compound  space group  functional  result
Cu2MoO4(SeO3)  P21/c  r2SCAN+U+rVV10  G-modulus 27 GPa; Young's modulus E 71 GPa
Zn₄CoSn₃P₁₆O₄₈  P1, no. 1  r2SCAN  ρ 3.44 g/cm3; energy above the convex hull of competing phases 68 meV per atom; cohesion energy 5.05 eV/atom
ZnSnAsP  I2₁2₁2₁, no. 24  r2SCAN  ρ 5.04 g/cm3; energy above the convex hull of competing phases 5 meV per atom; cohesion energy 3.01 eV/atom
CaPd₂PH  Cmcm, no. 63  HSE06  calculated band gap Eg 0.00 eV